Computed values

- Ge/ZnxCd1−xS (x = 0.4375) heterojunction, (110) orientation, at the in-plane lattice constant of GaAs: HSE06 with spin–orbit coupling hole barrier from the first layer into the second 2.03 eV, calculated first layer's gap 0.711 eV, calculated second layer's gap 2.49 eV
- AlxGa1−xN (x = 0.625)/AlxGa1−xN (x = 0.75) heterojunction, (0001) orientation, at the in-plane lattice constant of Al0.625Ga0.375N: HSE06 with spin–orbit coupling (remark: this method failed a lab check: barrier for holes) hole barrier from the first layer into the second 0.0634 eV
- β-(AlxGa1−x)2O3 (x = 0.125)/β-(AlxGa1−x)2O3 (x = 0.375) heterojunction, (010) orientation, at the in-plane lattice constant of β-Al0.25Ga1.75O3: a dielectric-dependent hybrid with spin–orbit coupling (remark: this method failed a lab check: barrier for holes) hole barrier from the first layer into the second 0.00352 eV
- β-(AlxGa1−x)2O3 (x = 0.25)/β-(AlxGa1−x)2O3 (x = 0.625) heterojunction, (010) orientation, at the in-plane lattice constant of β-Ga2O3: a dielectric-dependent hybrid with spin–orbit coupling (remark: this method failed a lab check: barrier for holes) hole barrier from the first layer into the second 0.132 eV